Computed values

Task: estimate the HSE06 on r2SCAN geometries result for an O atom (neighbours Ga at 1.86 Å (which has 4 O), Ga at 1.92 Å (3 O), Ga at 1.93 Å (4 O); 2.87 Å from the defect) at an O vacancy holding one H (charge 0; as H on metal; the missing O was bonded to 1 In and 2 Ga; nearest metals Ga at 1.8 Å, Ga at 2.3 Å, Ga at 3.1 Å, In at 3.4 Å and Ga at 3.5 Å) in amorphous 1:2:1 indium-gallium-zinc oxide (remark: not checked against measurements; a learned potential made the glass; this form is never the stable one in HSE06).
Answer: Fermi contact coupling A_iso of ¹⁷O -70.1 MHz, ¹⁷O hyperfine tensor eigenvalue closest to zero -59.9 MHz, principal ¹⁷O hyperfine coupling constant of intermediate magnitude -60.2 MHz and largest-magnitude principal value of the ¹⁷O hyperfine tensor -90.3 MHz

Q: What does hybrid DFT (HSE06) give for a regular Si-Si bond with added H and NH2 near the interface of nitrided SiO2 on Si(001) (1.2 Å into the Si from interface 1) (remark: one site in one model)?
A: The spin-only total magnetic moment of the supercell, charge state +1 is 1 μB and the largest Hirshfeld atomic magnetic moment, on Si, in charge state +1 is 0.44 μB.

Q: What does ωB97M-V//r2SCAN+rVV10 give for octafluorocyclobutane adsorbed on bare InP(110) (molecular adsorption, coverage 0.68 nm⁻²) (remark: the same calculation in r2SCAN+rVV10 missed its lab check)?
A: The binding energy to the surface (negative if bound) is -0.50 eV.

Task: estimate the r2SCAN+rVV10 result for the etch reaction ZnF2(s) + DME(g) → ZnF2(DME)(g) (DME = 1,2-dimethoxyethane) of ZnF₂ in its bulk form in P42/mnm.
Answer: overall reaction energy, normalised to the number of atoms removed 1.63 eV

Task: estimate the r2SCAN+rVV10 result for a free-standing (1̄11) slab of monoclinic (P21/c) ZrO₂ with 6 cation layers (2 Zr of the second cation layer replaced by Sm, with 1 O vacancy, per 44 Å² cell, no adsorbates) (remark: this method missed its lab check; includes a move of the O vacancy to the surface).
Answer: segregation energy from the film center, negative if favorable -0.529 eV per Sm

Q: What does RPBE on r2SCAN geometries give for vacancy-mediated migration of Bi in N₃Nb₄ in I4/mmm (substituting for Nb, as a complex with a vacant Nb site) (remark: the same calculation in r2SCAN missed its lab check)?
A: The Q at fixed vacancy concentration is 2.94 eV.

Q: What does DFT (r2SCAN) give for a Zn atom (bonded to 3 O; to 4 O without the defect; 1.68 Å from the defect) at an O vacancy (charge 0; the missing O was bonded to 2 In and 2 Zn; nearest metals In at 1.7 Å, Zn at 1.7 Å, In at 2.4 Å, Zn at 2.7 Å and Zn at 3.1 Å) in amorphous 5:1:6 indium-gallium-zinc oxide (remark: such values missed their lab check; a learned potential made the glass)?
A: The C_Q(⁶⁷Zn) is 29.3 MHz and the electric field gradient asymmetry parameter is 0.24.

Task: estimate the result of a mean-field microkinetic model on optB88-vdW//rev-vdW-DF2 (worse than guessing on published processes) for thermal ALD of Mo on Mo(111) from MoH2Cp2, then NH3 (doses: 10 Pa for 2 s then 100 Pa for 10 s, with 5 s purges) (remark: this model missed its lab check; the precursor already loosens a ligand as it lands; the model has no sink for the precursor's carbon, so any that stays limits growth; saturation is unsure, as dense layers rebuild the surface; no growth of Mo, with solid MoC favoured; that may be false, as this functional puts deposition too far uphill).
Answer: net Mo gain per ALD cycle at a substrate temperature of 300 °C 0.00 atoms/nm²

Task: estimate the transition-state theory on RPBE//r2SCAN+rVV10 result for the reaction O-AlMeCl* + H2O → O-AlCl(OH)* + CH4 (co-reactant's ligand exchange; following O-H* + AlMe2Cl → O-AlMeCl* + CH4; the grafted Al is bonded to two O and one OH of the surface) on (001) surface of monoclinic HfO₂, hydroxylated with 7.6 bridging OH per nm² (lateral cell size 1.06 nm²) (remark: r2SCAN+rVV10 missed its lab check on barriers; the barrier may be largely the molecule's release from another site).
Answer: log10 of the number of barrier crossings per second per free site from the gas at 1 Torr and 200 °C -5.5, log10 of the number of barrier crossings per second per free site from the gas at 1 Torr and 300 °C -4.2, log10 of the number of barrier crossings per second per free site from the gas at 1 Torr and 400 °C -3.3, log10 of the rate constant (s⁻¹) for reaction from the adsorbed state at 100 °C 0.4, log10 of the rate constant (s⁻¹) for reaction from the adsorbed state at 200 °C 3.0 and log10 of the rate constant (s⁻¹) for reaction from the adsorbed state at 300 °C 4.7

Q: What does transition-state theory on r2SCAN+rVV10 with PBEsol's prefactor give for a single Mo adatom on Pt(111) covered by one pseudomorphic Ru layer (remark: not checked against measurements; the program warned about an electronic state; the slab's magnetism may be an artefact; the added element's arrangement is assumed)?
A: The hop frequency per pathway in the easiest direction at 25 °C is 540000 s⁻¹, the hop frequency per pathway in the easiest direction at 100 °C is 1.2e+07 s⁻¹, the hop frequency per pathway in the easiest direction at 250 °C is 4e+08 s⁻¹ and the hop frequency per pathway in the easiest direction at 400 °C is 2.8e+09 s⁻¹.

Task: estimate the harmonic transition-state theory on rev-vdW-DF2 result for the reaction Co(tmeda)Cl2* → Co(CH3N(CH3)CH2CHN(CH3)CH3)Cl2* + H* on Si-terminated CoSi2(111) precovered with 6.1 I per nm² (1.49 nm² cell, tmeda: tetramethylethylenediamine) (remark: this method missed its lab check on clean surfaces' barriers; the barrier may be too high, as the path starts above the reactants' lowest state; the layer rearranges into a higher form than its reference, and a lower one may exist; the search may have missed a lower arrangement of the layer; may be too fast, as any rise to the separated fragments isn't counted).
Answer: log10(sr) at 300 °C, with sr the reactive sticking coefficient without blocking by the layer -22.4

Q: What does HSE06 on r2SCAN geometries give for an O atom (bonded to 2 In and 2 Zn; 3.45 Å from the defect) at an O vacancy (charge 0; the missing O was bonded to 1 In and 3 Zn; nearest metals Zn at 1.6 Å, In at 1.6 Å, Zn at 2.2 Å, Zn at 2.8 Å and In at 3.3 Å) in amorphous In-Zn oxide (In:Zn = 1:2) (remark: such values missed their lab check; a learned potential made the glass; it may ionize in a larger cell)?
A: The ¹⁷O NMR quadrupolar coupling parameter C_Q is 1.53 MHz.

Q: What does DD-r2SCAN give for V_In-Ga_Zn in GaInO₄Zn in P2/m (with an ordered cation distribution, In sublattice site surrounded by 6 O at 2.19 Å on average, net spin moment 2 μB when the charge is 0 and 1 μB when it is -1) (remark: one charge is never the lowest (negative U); the same atoms are lower as another defect; such barriers missed their lab check, and real ones can be far lower)?
A: The Marcus activation energy for electron capture by the defect in charge state 0 is 0.28 eV and the Marcus hole-capture barrier, q = -1 is 0.00 eV.

Q: What does hybrid DFT (HSE06) give for Cᵢ-N_Si in diamond cubic Si (net spin moment: 0 μB for charge +1, 1 μB for charge 0) (remark: the carrier changes its orbital on the way; such barriers missed their lab check, and real ones can be far lower)?
A: The classical hole-capture energy barrier from the crossing of the configuration-coordinate curves, initial charge 0 is 0.07 eV and the Marcus hole-capture barrier, q = 0 is 0.07 eV.

Task: estimate the PBEsol on r2SCAN geometries result for the Mg_Si defect in RhSi in Pnma (remark: not checked against measurements).
Answer: solution energy of Mg relative to bulk Mg and bulk Si 1.61 eV

Q: What does TASK on r2SCAN geometries give for orthorhombic MgZnO₂ (Pmc2₁) doped with W at 3.12% of the Mg sites, i.e. 6.6×10²⁰ W per cm³ (ordered-alloy crystal, periodically repeated neutral dopant, fixed undoped r2SCAN cell, mirror-only (m) site, no spin–orbit coupling) (remark: not checked against measurements; another form is close in energy, and other methods may prefer it)?
A: The shift of the valence band maximum on doping, referenced to the host atomic cores is -0.015 eV, the Bloch character retained by the valence band edge is 93 %, the projection of the VBM state onto W is 0.1 %, the Ev(minority spin) − Ev(majority spin) is 0.006 eV, the shift of the conduction band minimum on doping, referenced to the host atomic cores is -0.033 eV and the spectral weight retained by the conduction band edge is 84 %.

Task: estimate the RPBE//r2SCAN+rVV10 result for NbN(100), bare before modification, with each of 1.3 N per nm² replaced by 3 Cl (A = 0.78 nm² per surface cell).
Answer: work function (WF) 5.06 eV and change in work function from the unmodified surface 2.06 eV

Task: estimate the transition-state theory on rev-vdW-DF2//r2SCAN+rVV10 result for the etch step (*N)2(*NH)SiF + HF(g) → (*N)(*NH)SiF2 + *NH (HF breaking the Si-N back bond (to *N)) on β-Si₃N₄(0001) passivated by 6.0 NH₂ and 6.0 NH per nm² (A = 1.50 nm² per surface cell) (remark: r2SCAN+rVV10 missed its lab check on barriers).
Answer: common logarithm of the reaction frequency per free site in s⁻¹ at 250 °C, gas supplied at 1 Torr -4.4, common logarithm of the reaction frequency per free site in s⁻¹ at 600 °C, gas supplied at 1 Torr -1.9, log10 of the rate constant (s⁻¹) from the adsorbed state at 25 °C -11.2, log10 of the rate constant (s⁻¹) from the adsorbed state at 250 °C -1.2 and log10 of the rate constant (s⁻¹) from the adsorbed state at 600 °C 4.1

Q: What does harmonic transition-state theory on r2SCAN+rVV10//rev-vdW-DF2 give for the reaction Ir(cyclo[C(CH2)CHCHCHCH])(cod)* → Ir(cod)* + cyclo[C(CH2)CHCHCHCH]* on Ir(211) (cod: 1,5-cyclooctadiene) (remark: the same calculation in rev-vdW-DF2 missed its lab check on barriers; an adsorbate's ring lies on the surface, and has nearly left its metal)?
A: The log10 of the forward rate coefficient in s⁻¹ at 200 °C is 9.0, the log10 of the forward rate coefficient in s⁻¹ at 300 °C is 9.8 and the log10 of the forward rate coefficient in s⁻¹ at 400 °C is 10.3.

Task: estimate the HISS result for the Cr_Zn defect in sphalerite (SZn) (net spin moment: 4 μB for charge 0, 5 μB for charge -1) (remark: such values missed their lab check).
Answer: emission FWHM at 0 K for electron capture in charge state 0 0.21 eV and emission FWHM at 0 K for hole capture in charge state -1 0.21 eV

Task: estimate the r2SCAN+rVV10//rev-vdW-DF2 result for the reaction Hf(N(CH3)2)2(NH3)* → Hf(HN(CH3)2)(N(CH3)2)(NH2)* on Hf/N-terminated HfN(100) (remark: this method puts whole depositions too far uphill).
Answer: reaction energy E_rxn, non-interacting separate adsorbates -0.02 eV

Task: estimate the RPBE ΔSCF on r2SCAN+rVV10 geometries result for an F atom (bonded to 3 Cu of the surface; one of 3 alike) of reacted BrF3 (split into Br (on Cu) and 3 × F (on Cu)) on uncovered (111) face of copper (θ = 1.14 nm⁻²) (remark: not checked against measurements; other products may be lower).
Answer: ΔEB(F 1s) + Φ(adsorbate-free surface), relative to the average over 3 F bonded to Br in gaseous BrF₃ -4.75 eV

Q: What does HSE06 ΔSCF on r2SCAN geometries give for an O atom (neighbours Zn at 1.93 Å (which has 4 O), Zn at 1.97 Å (4 O), Zn at 1.98 Å (4 O), In at 2.40 Å (5 O); 3.06 Å from the defect) at an O vacancy (charge 0; the missing O was bonded to 3 In and 1 Zn; nearest metals Zn at 1.7 Å, In at 2.0 Å, In at 2.2 Å, In at 2.8 Å and Zn at 3.0 Å) in amorphous 5:1:3 indium-gallium-zinc oxide (remark: not checked against measurements; a learned potential made the glass; it may ionize in a larger cell)?
A: The ΔBE(O 1s) relative to the O mean in the defect-free film is -0.51 eV.

Task: estimate the DFT (r2SCAN) result for an N vacancy near the interface of Si₃N₄ on polar Al₀.₂₅Ga₀.₇₅N surfaces (a-Si₃N₄, 1.2 Å from interface 1 on metal-polar Al₀.₂₅Ga₀.₇₅N(0001)) (remark: one site in one model; shallow levels aren't counted).
Answer: most stable defect charge state with the Fermi energy at the valence-band maximum of Al₀.₂₅Ga₀.₇₅N 3 e and favored charge state under n-type-limit conditions, EF = EC of Al₀.₂₅Ga₀.₇₅N -1 e